DFT results

At the r2SCAN, of the electrons alone, at long wavelengths level, orthorhombic strontium zinc oxide SrZnO₂ (Pnma, no. 62) shows a n of 1.970 and a Δn of 0.049.
According to r2SCAN, of the electrons alone, monoclinic NbO₂(OCN) (Pc, no. 7) has a n of 1.968 and a Δn of 0.349.